First-principles data

Calculations on a neutral Ga-on-Si antisite in Ba2Ga3Si (space group Fmmm, orthorhombic) (24-atom cell) with r2SCAN yield a density of states within about 0.4 eV of the Fermi level of 0.463 states/eV per atom.
Calculations on a Br-on-Se substitution (site 3 of 3) in Ga4Se3S (space group Pmc21, orthorhombic) (1 in 12) with rVV10 yield a calculated widest gap near the Fermi level of 0.353 eV and a calculated gap between filled and empty levels of 0.000 eV.